First-principles data

Within HSE06 ΔSCF on r2SCAN+rVV10 geometries, a C atom (in CH2O; bonded to 2 H and O, and to C of the surface) of reacted HCHO (turned into C2H5O (with CH3 from the slab, on Si)) on (101) surface of α-cristobalite SiO₂ bearing 2.4 trimethylsiloxy and 2.4 OH groups per square nanometer (adsorption density 0.61 nm⁻²) (remark: not checked against measurements; one of several forms of this termination; other products may be lower) is found to have a core-level C 1s binding-energy shift (relative to C bonded to 2 H and O in gaseous HCHO) of -3.18 eV.

Within r2SCAN ΔSCF on r2SCAN+rVV10 geometries, a C atom (bonded to H and 2 C; one of 5 alike) of intact adsorbed aniline on fluorinated monoclinic HfO2(001), with 7.6 bridging F per nm² (coverage 0.95 per nm²) (remark: not checked against measurements; one of several forms of this termination; the surface is metastable, as it has a lower form) is found to have a core-level C 1s binding-energy shift (relative to C bonded to H and 2 C in gaseous aniline, a mean over 5 such atoms) of 0.23 eV, an initial-state part of the C 1s shift (relative to C bonded to H and 2 C in gaseous aniline, a mean over 5 such atoms) of 1.15 eV and a final-state (screening) part of the C 1s shift (relative to C bonded to H and 2 C in gaseous aniline, a mean over 5 such atoms) of -0.92 eV.